With r2SCAN on HSE06 geometries, we obtain for P on Si's site next to interstitial N in 4H-SiC [P63mc] (4H polytype, charge +1, spin 1/2, on the quasi-cubic site of Si, about C1 symmetry, nucleus: Si with 4 C at 1.82 to 1.89 Å, 1.82 Å from the atom with the most spin) a Voronoi spin population of the atom of 0.000 electrons. Calculations on wurtzite AlN with Be on 8.33% of the cation sites and Si on 8.33% of the cation sites (stress-free, one quasi-random Al40Be4Si4N48 cell) with r2SCAN+rVV10 (remark: this method missed its lab check) yield an electromechanical coupling coefficient k_t² of 5.8 %. Calculations on an N atom (bonded to 3 Si, and to Ir of the surface) of intact adsorbed trisilylamine on Ir(111)-(2×2)-O (θ = 1/4, fcc sites) (surface coverage 0.98 nm⁻²) with RPBE ΔSCF on r2SCAN+rVV10 geometries (remark: not checked against measurements; at best metastable, as a reacted form is lower) yield a shift in N 1s core ionisation energy (binding energy plus adsorbate-free surface work function) relative to nitrogen attached to 3 Si in SiH₃(NSi₂H₆) gas of -0.34 eV. Calculations on C(O)–N(O) in corundum (aluminium oxide) (charge 0, spin 1/2, about C1 symmetry, nucleus: Al with 5 O at 1.85 to 2.06 Å, 2.38 Å from the atom with the most spin) with r2SCAN on HSE06 geometries yield an e²qQ/h of ²⁷Al of -5.93 MHz and a Voronoi spin population of the atom of 0.054 electrons. With B2GP-PLYP-D3(BJ)//ωB97X-D3(BJ), we obtain for the gas-phase dissociative electron attachment e⁻ + Mo(MeCp)(CO)(NO) → Mo(CO)(NO)⁻ + MeCp (remark: not checked against measurements) a thermodynamic threshold energy at 0 K of 3.70 eV. With scalar-relativistic ωB97M-V, we obtain for an isolated neutral Se–Ba atom pair (lowest state found, referenced to the free atoms) (remark: not checked against measurements) a pair interaction energy at an interatomic distance of 2.2 Å of -1.665 eV and a pair interaction energy at an interatomic distance of 2.4 Å of -3.250 eV. With r2SCAN+rVV10, we obtain for Si₂H₆ on hydroxylated wurtzite ZnO (10-10) with 3.0 on-top OH, 3.0 bridging OH and 3.0 co-adsorbed H₂O molecules per nm² (undissociated, 0.75 molecules/nm²) (remark: some Bader basins are ill defined) a net Bader charge of the adsorbate of 0.02 e. With PBE0-D3(BJ), we obtain for gaseous Zn(acac)2(NHMe2) (acac: acetylacetonato) a shortest Zn-O distance, centre to ligand of 1.970 Å, a max. Zn-O bond length (central atom to ligand) of 2.078 Å, a Zn-N bond length (central atom to ligand) of 2.112 Å, an intrinsic atomic orbital (IAO) charge of the central Zn atom of 1.52 e and a QTAIM atomic charge q(Zn) at the central atom of 1.38 e. With DFT-PBEsol, we obtain for TiO₂ (rutile phase, 8-f.u. supercell, 1 Ti replaced with Sn) ((110) layer locked in plane to the RuO₂ lattice, single-domain monoclinic Cm, parent rutile cell with b ≥ a, all lattice vectors held fixed, 0 K) (remark: the same calculation in r2SCAN+rVV10 missed its lab check; functionals disagree on whether it's polar; seems to include a switch that may be irreversible; the cell is polar, so this may be a frozen ferroelectric's response; undoped rutile TiO2 comes out much too soft) an out-of-plane ε_r between E = −1 and +1 MV/cm of 191, an induced OOP polarization at 1 MV/cm (dielectrically stiffer sense) of 14.23 μC cm⁻² and an energy density ∫E dP on charging to 1 MV/cm in the stiffer of the two out-of-plane directions of 7.05 J/cm³. Calculations on an isolated pair of neutral Tc and La atoms (lowest electronic state found, head-on collision, by centre-of-mass energy) with scalar-relativistic Hartree-Fock (remark: not checked against measurements) yield a classical turning point at 3 eV of 1.974 Å, a classical turning point at 10 eV of 1.705 Å, a classical turning point at 30 eV of 1.472 Å, a classical turning point at 100 eV of 1.214 Å, a classical turning point at 300 eV of 0.976 Å and a classical turning point at 1000 eV of 0.716 Å. Calculations on a vacuum-separated HfO₂ (111) slab containing 5 cation planes and constructed from the non-centrosymmetric orthorhombic structure (space group Pca2_1) (polarization along c, H₂O adsorbed on both sides, 6 per side per 45 Å² surface cell) with one-shot HSE06 on r2SCAN+rVV10 orbitals and geometries (remark: not checked against measurements; some molecules are loosely bound and turn easily; sensitive to the arrangement of H) yield an IP − IP_bare (each from the bulk valence band edge and averaged over both faces) of -0.96 eV. With DFT-HSE06, we obtain for Li on Zn's site in InGaZnO4 [P2/m] (Ga and Zn ordered in rows, charge +1, spin 1, about C1 symmetry, nucleus: Zn with 4 O at 1.94 to 1.98 Å, 2.54 Å from the atom with the most spin) (remark: the isotropic part lacks core polarization) a principal component of A(⁶⁷Zn) with the smallest absolute value of -7.05 MHz, a ⁶⁷Zn principal hyperfine coupling constant (intermediate in magnitude) of -9.60 MHz and a largest-magnitude principal value of the ⁶⁷Zn hyperfine tensor of -10.1 MHz.